Calculated properties

| compound | system | theory | remark | ionization energy [eV] |
|---|---|---|---|---|
| ZnI₂ | free-standing 2D crystal | HSE | - | 6.8 |
| PtO₂ | free-standing 2D crystal, with the lattice vectors of SnO₂ | DFT-LDA | - | 7.1 |
| Hf₃TiS₈ | free-standing 2D crystal, biaxially strained in plane by +3% | HSE | - | 7.1 |
| TiS₂ | free-standing 2D crystal, biaxially strained in plane by +1% | r²SCAN | - | 6.2 |
| GeSb₂Te₄ | free-standing 2D crystal | HSE06@PBE | doubtful | 5.2 |
| ScSb₃Se₄Te₂ | free-standing 2D crystal, in-plane uniaxial ε = +3%, ⊥ shortest lattice translation, other dimensions kept constant | GGA-PBEsol | doubtful | 5.6 |
| ScGeBiTe₄ | free-standing 2D crystal | GGA-PBEsol | doubtful | 5.7 |
| Sb₂S₃ | free-standing 2D crystal | r²SCAN | - | 5.7 |
| CdSn5O6 | sheet, -0.8% biaxial strain in its plane | r²SCAN | doubtful | 5.0 |
| AgF | sheet, +2% biaxial strain in its plane | HSE | - | 6.7 |
| WSeTe | free-standing 2D crystal | DFT-LDA | - | 4.8 |
| In₃GaTe₄ | free-standing 2D crystal, -1.5% uniaxial strain along the shortest lattice vector | r²SCAN | doubtful | 5.7 |
| Al₂SeS | free-standing 2D crystal, with the lattice vectors of Ga₂SeS | r²SCAN | - | 6.2 |
| In2Si2P3Br3 | sheet, on the lattice of Al2Si2P3Br3 | N12-SX | doubtful | 5.8 |